Computed values

- VMo3S8 (P-6m2): DFT (r2SCAN) shear modulus 27 GPa, Young's modulus 67 GPa
- Al$_{2}$O$_{3}$ (P4/m): DFT (r2SCAN) shear modulus 66 GPa, Young's modulus 171 GPa [experiment: Al2O3 (R-3c): Young's modulus 386 GPa (ceramic, sintered); Al2O3 (trigonal, R-3c): shear modulus 163 GPa (polycrystal, 293 K)]
- TiCu$_{2}$ (I4/mmm): DFT (r2SCAN) volume 13 Å³/atom
- MgMn$_{4}$Ge$_{3}$ (P4/nmm): DFT (r2SCAN) density 5.80 g/cm³, energy above competing phases 62 meV/atom, cohesive energy 3.45 eV/atom, states at Fermi level 0.44 per eV per atom
- SnGe$_{2}$Sb (P$\bar{3}$m1): r²SCAN+rVV10 formation energy 0.0 eV/atom
- HfSn$_{2}$O$_{6}$ (Pbcn): r²SCAN+rVV10 density 7.92 g/cm³, energy above competing phases 25 meV/atom, cohesive energy 5.98 eV/atom
- CoInSn$_{2}$ (Cmmm): DFT (r2SCAN) largest atomic moment 0.94 μB, magnetisation 0.00 T, size of the spin polarisation at Fermi level 0.00 %, lead of parallel spins over the best other order -17.9 meV per magnetic atom
- Ba$_{3}$La$_{2}$Sb$_{4}$ (I4/mmm): DFT (r2SCAN) (remark: the magnetic order is undecided) largest atomic moment 0.09 μB, magnetisation 0.02 T, size of the spin polarisation at Fermi level 41 %
- Y$_{2}$NiRh$_{3}$Ge$_{4}$ (P$\bar{4}$m2): DFT (r2SCAN) (remark: the magnetic order is undecided) largest atomic moment 0.52 μB, magnetisation 0.07 T, size of the spin polarisation at Fermi level 10 %, lead of parallel spins over the best other order 2 meV per magnetic atom
- Ca$_{3}$AsP (R3c): the RPA on formation and cohesion (on r²SCAN's orbitals) cohesive energy by the RPA 3.39 eV per atom
- Sc$_{2}$FeRh$_{4}$SiB$_{2}$ (P4/mbm): DFT (r2SCAN) (remark: the magnetic order is undecided) magnetic moment 0.0 μB/atom
- rock-salt CoO (Fm-3m), start: r²SCAN: DFT (r²SCAN) band gap of the r2SCAN run from which G0W0 starts 0.88 eV